Calculated properties

Q: What does HSE give for the cesium copper cadmium selenide CsCuCd$_{2}$Se$_{3}$ [Ama2]?
A: The computed band gap is 0.74 eV.

Q: What does HSE give for rock-salt terbium monoarsenide (remark: 4f levels left out)?
A: The computed band gap is 0.00 eV.

Task: estimate the HSE result for Ca4Ti3GeO12 [P21/c].
Answer: computed band gap 4.30 eV

Q: What does HSE give for Tl3NbO4 [P63]?
A: The computed band gap is 3.60 eV.